First-principles data

| Formula | Case | Functional | Shortest interfacial Mo–B bond, adsorbate Mo to surface B [Å] | Shortest bond between an Mo atom of the adsorbate and an Mo atom of the surface [Å] | Shortest interfacial Br–B bond, adsorbate Br to surface B [Å] | Longest intra-adsorbate Mo-Br bond length [Å] |
|---|---|---|---|---|---|---|
| MoBr2 adsorbed on Mo(110) precovered with 23.2 B per nm² | 1.12 nm² cell | rev-vdW-DF2 | 2.19 | 3.01 | 2.08 | 2.78 |